Computed values

| crystal | space group | system | method | result |
|---|---|---|---|---|
| B-Nb2O5 | C2/c | interstitial Au | DFT (r2SCAN) | net atomic charge of Au from Bader analysis, defect charge state +5 1.73 e; net atomic charge of Au from Bader analysis, defect charge state +3 1.21 e; net atomic charge of Au from Bader analysis, defect charge state +1 0.55 e |
| tausonite (SrTiO3) | - | Au(i) defect | DFT (r2SCAN) | net atomic charge of Au from Bader analysis, defect charge state +3 1.04 e; net atomic charge of Au from Bader analysis, defect charge state +1 0.32 e |